First-principles data

DFT (r2SCAN) gives a Zn atom (bonded to 5 O; 2.40 Å from the defect) at interstitial H (charge +1; as a hydroxyl; nearest metals Zn at 2.4 Å, Ga at 2.6 Å, Ga at 2.6 Å, In at 3.1 Å and Zn at 3.2 Å) in amorphous InGaZnO4 of low density (5.53 g/cm³) (remark: not checked against measurements; a learned potential made the glass; without the cell's charged background, about 0.2 eV higher per unit of positive charge; with the core hole its sign may differ) a Zn 1s BE shift (initial state only) vs. mean Zn BE of the defect-free film of 0.14 eV and an initial-state Zn 1s core-level binding energy shift relative to the same atom in the defect-free structure of 0.45 eV.